Simulation summary

compound & symmetry & functional & contrast of the reflectance between polarisations at 555 nm [points] \\
\hline
HfTm2N3 & Immm & r2SCAN & 9 \\
Bi2O4F & C2/c & r²SCAN+rVV10 & 12 \\
Ba4Bi3F4 & I4/mmm & r²SCAN+rVV10 & 50 \\
W3SnO9 & P6/mmm & r2SCAN & 67 \\